[r2SCAN meta-GGA] monoclinic copper cadmium germanium selenide (Cu2CdGeSe4) (Pc), neutral copper-on-germanium antisite (CuGe), 32 atoms/cell: theoretical gap between the highest occupied and lowest unoccupied levels = 0.000 eV
[PBEsol+D3(BJ)] orthorhombic AlRbS2 (Ama2), iodine-for-sulfur substitution (IS) (5-fold site), 1 out of 16: theoretical gap between the highest occupied and lowest unoccupied levels = 0.499 eV
[DFT (PBEsol)] In3AsSb2 (P-4m2), Mg substituting for In (site 3 of 4), 1 in 12: theoretical gap between the highest occupied and lowest unoccupied levels = 0.000 eV
[r²SCAN0] orthorhombic GaLaOS2 (Pbcm), arsenic-for-oxygen substitution (AsO), 1 out of 8: theoretical gap between the highest occupied and lowest unoccupied levels = 2.105 eV, total spin magnetic moment of the cell = 1 μ_B, largest single-site spin moment (m_max) = 0.340 μ_B
[rev-vdW-DF2] orthorhombic GST124 (GeSb2Te4) (Pbam), neutral tellurium interstitial (Te_i), 28 atoms/cell: theoretical gap between the highest occupied and lowest unoccupied levels = 0.000 eV
[N12] In2GaAlTe4 (I-42m), neutral Te-on-Ga antisite, 32-atom cell: theoretical gap between the highest occupied and lowest unoccupied levels = 0.000 eV
[rev-vdW-DF2] orthorhombic BiCa2CdSb (Cmc2_1), neutral vacancy on the cadmium sublattice (VCd), 30 atoms/cell: theoretical gap between the highest occupied and lowest unoccupied levels = 0.000 eV
[r²SCAN+rVV10] rhombohedral SSeSn2 (R3m), neutral vacancy on the tin sublattice (VSn) (next to 3 Se), 28 atoms/cell: theoretical gap between the highest occupied and lowest unoccupied levels = 0.000 eV
[HSE06 hybrid DFT] ScAgSnS4 (Imma), Al substituting for Sn, 1 in 4 (remark: doubtful: a missing or small moment may come from starting with too little spin, or none): theoretical gap between the highest occupied and lowest unoccupied levels = 0.000 eV
[DFT (PBEsol)] pyrite-type palladium pernitride, ruthenium-for-palladium substitution (RuPd), 1 out of 16: theoretical gap between the highest occupied and lowest unoccupied levels = 0.000 eV
[r²SCANh+SOC] orthorhombic AsCu3S4: theoretical gap between the highest occupied and lowest unoccupied levels = 0.970 eV
[GW (G0W0@r²SCAN)] monoclinic sulfur trioxide (SO3) (P2_1/c), niobium-for-sulfur substitution (NbS), 1 out of 8: theoretical gap between the highest occupied and lowest unoccupied levels = 4.367 eV
[HSE06 hybrid DFT] In6N3PAs2 (Cm), neutral In-on-As antisite (site 2 of 2), 36-atom cell: theoretical gap between the highest occupied and lowest unoccupied levels = 0.000 eV
[HSE06 hybrid DFT] hexagonal In2P2Ra (P6_3/mmc), neutral vacancy on the radium sublattice (VRa), 30 atoms/cell (remark: doubtful: the moment doesn't fit the electron count, so bands are partly filled on this k-mesh): theoretical gap between the highest occupied and lowest unoccupied levels = 0.000 eV, total spin magnetic moment of the cell = 1.5 μ_B, largest single-site spin moment (m_max) = 0.048 μ_B
[DD-r²SCANH] orthorhombic Al2BaS2Se2 (Cccm), phosphorus-for-sulfur substitution (PS), 1 out of 8: theoretical gap between the highest occupied and lowest unoccupied levels = 2.292 eV, total spin magnetic moment of the cell = 1 μ_B, largest single-site spin moment (m_max) = 0.341 μ_B
[r2SCAN meta-GGA] trigonal AsGa6N2P3 (P3m1), neutral vacancy on the gallium sublattice (VGa) (next to 3 N and 1 P), 48 atoms/cell (remark: doubtful: the moment doesn't fit the electron count, so bands are partly filled on this k-mesh): theoretical gap between the highest occupied and lowest unoccupied levels = 0.000 eV
[DFT-LDA] GaBP2 (P3m1): theoretical gap between the highest occupied and lowest unoccupied levels = 0.142 eV
[DFT-LDA] In3Ga3PAs5 (Pm), Ge substituting for In (next to 2 As and 2 P), 1 in 6: theoretical gap between the highest occupied and lowest unoccupied levels = 0.000 eV
[r2SCAN meta-GGA] rhombohedral Hg2S3Se2Zn3 (R3m), neutral zinc interstitial (Zn_i), 40 atoms/cell: theoretical gap between the highest occupied and lowest unoccupied levels = 0.157 eV
[DD-r²SCANH] post-perovskite magnesium metasilicate, titanium-for-magnesium substitution (TiMg), 1 out of 10: theoretical gap between the highest occupied and lowest unoccupied levels = 4.696 eV, total spin magnetic moment of the cell = 2 μ_B, largest single-site spin moment (m_max) = 1.462 μ_B
[DFT-LDA] monoclinic Sb4SeTe5 (Cm), bromine-for-tellurium substitution (BrTe) (site 3 of 5), 1 out of 15: theoretical gap between the highest occupied and lowest unoccupied levels = 0.000 eV
[r²SCAN+SOC] In6P2As3Sb (C2), Se substituting for P (site 1 of 2), 1 in 6: theoretical gap between the highest occupied and lowest unoccupied levels = 0.000 eV
[r2SCAN meta-GGA] chalcopyrite silver gallium selenide, ruthenium-for-gallium substitution (RuGa), 1 out of 10: theoretical gap between the highest occupied and lowest unoccupied levels = 0.000 eV
[r²SCAN+D3(BJ)-ATM] trigonal Mg3Nb6O11 (P-3m1), tungsten-for-niobium substitution (WNb), 1 out of 12 (remark: doubtful: a missing or small moment may come from starting with too little spin, or none): theoretical gap between the highest occupied and lowest unoccupied levels = 0.000 eV
[r2SCAN meta-GGA] GaAl5P4As2 (P3m1), neutral P vacancy (site 4 of 4), 36-atom cell: theoretical gap between the highest occupied and lowest unoccupied levels = 0.000 eV
[HSE06 hybrid DFT] tetragonal C2LaRh (P4_1), neutral vacancy on the lanthanum sublattice (VLa), 32 atoms/cell: theoretical gap between the highest occupied and lowest unoccupied levels = 0.000 eV
[HSE06 hybrid DFT] monoclinic zirconium germanate (ZrGeO4) (C2/c), ruthenium-for-zirconium substitution (RuZr), 1 out of 4: theoretical gap between the highest occupied and lowest unoccupied levels = 2.038 eV, total spin magnetic moment of the cell = 2 μ_B, largest single-site spin moment (m_max) = 1.642 μ_B
[HSE06 hybrid DFT] triclinic S6TeZn7 (P1), phosphorus-for-sulfur substitution (PS) (site 5 of 6), 1 out of 12: theoretical gap between the highest occupied and lowest unoccupied levels = 0.000 eV
[DFT (PBEsol)] SiO2 (P6322), Re substituting for Si, 8.33% Re (remark: doubtful: the cell's symmetry or starting geometry may have kept it from a lower structure): theoretical gap between the highest occupied and lowest unoccupied levels = 0.000 eV
[HISS] triclinic magnesium pyrosulfate (MgS2O7) (P-1), vanadium-for-sulfur substitution (4-fold site), 1 out of 8: theoretical gap between the highest occupied and lowest unoccupied levels = 3.740 eV, total spin magnetic moment of the cell = 1 μ_B, largest single-site spin moment (m_max) = 0.806 μ_B
[B3LYP] orthorhombic CaCu3O4 (Cmmm), sulfur-for-oxygen substitution (SO), 25% S doping: theoretical gap between the highest occupied and lowest unoccupied levels = 1.494 eV, total spin magnetic moment of the cell = 1 μ_B, largest single-site spin moment (m_max) = 0.529 μ_B
[HSE06 hybrid DFT] orthorhombic calcium stannate (CaSnO3) (Pnma), iron-for-tin substitution (FeSn), 1 out of 8: theoretical gap between the highest occupied and lowest unoccupied levels = 1.383 eV, total spin magnetic moment of the cell = 4 μ_B, largest single-site spin moment (m_max) = 3.524 μ_B